Calculated properties

AlSiTe3 in R-3, #148 / HSE06+D3 / theoretical electronic band gap 1.7 eV